Within ωB97M-V//r²SCAN+rVV10 with a CCSD(T) cluster correction, the ligand transfer F* + AlCl3 → Cl* + AlFCl2, which hands Cl to a top Si atom (originally bonded to 3 O and 1 F) on amorphous SiO₂ with 4.1×10¹⁴ F atoms/cm² (surface unit cell of 1.45 nm²) (remark: r2SCAN+rVV10 missed its lab check on barriers; a higher saddle may lie on the way; one patch of a glass that a learned potential made; the surface is metastable, as it has a lower form) is found to have an activation energy E_a, referenced to the adsorbed state of 1.18 eV, a transition state energy with respect to the separated reactants of 0.33 eV, an activation energy of the reverse reaction, measured from the adsorbed products of 0.92 eV and an overall barrier including desorption (largest rise from any state to a later one) of 1.19 eV.